[r²SCAN] AlZn2CaSi in Imm2: D_calc = 4.12 g/cm^3, E_hull (compound itself excluded from the hull) = -20 meV/atom, cohesive energy = 3.03 eV per atom, total DOS at the Fermi energy = 0.20 per eV per atom
[r²SCAN] HgAg2SiO4 in Pmn21: D_calc = 7.38 g/cm^3, E_hull (compound itself excluded from the hull) = 73 meV/atom, cohesive energy = 3.99 eV per atom